Calculated properties

triclinic Hf2Nb2TaTi3C8 in P1
functional: HSE12+SOC
remark: doubtful: it includes the strain energy of another functional's geometry
mixing enthalpy with respect to C2/m HfNbTi2C4 and C2/m HfNbTa2C4: -12.04 meV/atom